Simulation summary

| compound | space group | functional | result |
|---|---|---|---|
| MgY2Te4 | R-3m | DD-RSH-CAM | calculated minimum direct band gap 2.848 eV |
| Pb2TeI2 | R-3m, #166 | AK13 | direction-averaged hole mass m_h (harmonic mean) 0.486 m_0 |
| MgZr3Zn2NiAl2 | Amm2 | PBEsol | E_form -0.44 eV atom⁻¹ |
| MgSn3O4 | Amm2, #38 | r²SCAN+rVV10 | maximum distance from Sn to its first-shell neighbors 2.211 Å |